Computed values

formula  space group  system  functional  remark  result
PtCu  P4/nmm  on the lattice of PtAu  PBEsol  -  ρλ along the c-axis 15.41 10⁻¹⁶ Ω m²
NaRuF6  R-3  -  HSE06  doubtful: it relaxed to a cell whose proportions differ from the given one's by over 8%; without LO-TO splitting  highest optical phonon frequency at Γ 686 cm^-1
Ag2ZnPbSe4  I-42m  at 3 GPa  HSE06  -  calculated band-gap energy 0.00 eV
potassium tetrabromomercurate  C2/m  -  r²SCAN+D3(BJ)-ATM  -  one-third of the trace of the high-frequency dielectric tensor 3.311; orientationally averaged refractive index in the long-wavelength limit 1.819
HfZrPtSe6  P3m1  -0.5% biaxial strain in the (0001) plane  optPBE-vdW  -  ΔE vs. the undeformed cell 0.569 meV per atom; avg. in-plane stress (+ = tension) -0.692 GPa
ZrMoZn4  F-43m  +0.5% biaxial strain in the (111) plane  PET-OMat-S (machine-learned potential)  -  V/N 15.4 Å³/atom
AuCuSb  F-43m  -  HSE06  -  E_f -0.01 eV/atom
CaTi2Pt2  I4/mmm  -  r2SCAN  -  N(E) within ~0.2 eV of EF 0.572 states/eV per atom